Compound & System & Method & Remark & Vacuum level offset between the modified and unmodified surfaces (modified minus unmodified), referenced to the bulk-like region of the slab [eV] \\
\hline
TiO2-ended tetragonal SrTiO3(001) after HF adsorption at 2.5 per nm² on the bare surface & 1.21 nm² cell & r²SCAN+rVV10 & a rebuilt layer, which a real surface needn't reach & 0.61 \\
Al2O3 (amorphous, initially bare) after HBr adsorption to a surface coverage of 0.9 per square nanometer & 1.11 nm² cell & RPBE//r²SCAN+rVV10 & a rebuilt layer, which a real surface needn't reach; one patch of a glass that a learned potential made & 0.31 \\
3.7 H/nm² adsorbed on the initially bare 4H-SiC (11-20) surface & 1.07 nm² cell & r²SCAN+rVV10 & this method missed its lab check on level shifts & -0.31 \\
Si(110):H, one H on each top Si atom, after substituting I for 9.6 H per nm² & 1.25 nm² cell & RPBE//r²SCAN+rVV10 & a rebuilt layer, which a real surface needn't reach; r2SCAN+rVV10 missed its lab check on level shifts & 0.49 \\
α-quartz SiO2(0001) with 9.7 F per nm², after replacing 2.8 O per nm² by 2 F each & 1.44 nm² cell & rev-vdW-DF2//r²SCAN+rVV10 & - & 0.04 \\
Ge(110):H, one H on each top Ge atom, after substituting Br for 8.8 H per nm² & 1.36 nm² cell & rev-vdW-DF2//r²SCAN+rVV10 & a rebuilt layer, which a real surface needn't reach; r2SCAN+rVV10 missed its lab check on level shifts & 1.31 \\
initially clean GaN(10-10) after adsorption of 12.2 H atoms per nm² & 0.99 nm² cell & RPBE//r²SCAN+rVV10 & - & 0.00 \\